| formula | space group | system | theory | result | expt. |
|---|---|---|---|---|---|
| orthorhombic zirconium silicon sulfide | Cmme | neutral vacant Si site (Va_Si), under +1.6% of biaxial strain in the (110) plane, 24-atom cell, from the pure elements | PBEsol | E_form 2.3 eV | - |
| rock-salt titanium(IV) carbide | Fm-3m | (110) slab, 9.2 Å film | PBE | E_vac − E_F 3.8 eV | work function 3.7 eV ((110) face) |
| monoclinic Ni2GeSi | P2_1 | (100) slab, 13.8 Å film | LDA | DOS near E_F (about ±0.2 eV) 0.400 states/eV per atom | - |
| fluorite-type Al2Cu | - | (110) slab, 8.1 Å film | PBEsol | average nearest-neighbor distance 2.484 Å; vertical distance between the film's topmost and bottommost nuclei 6.105 Å; minimum distance between any two atoms 2.479 Å | - |